{"compound": "indium phosphide (InP)", "system": "tantalum incorporated on the indium sublattice, ground-state configuration in each charge state", "method": "DFT (r2SCAN)", "isotropic elastic dipole in charge state +2 with the Fermi level at the VBM (positive for lattice expansion) [eV]": 0.3}